Simulation summary

| Compound | Symmetry | Case | Theory | Surface energy [J/m2] |
|---|---|---|---|---|
| B2 CoFe | Pm-3m | (110) surface, 5.9 Å film | EAM (force field) | 1.76 |
| HgCdSTe | P3m1 | (11-20) surface, 6.5 Å film | PET-OMat-S (machine-learned potential) | 0.13 |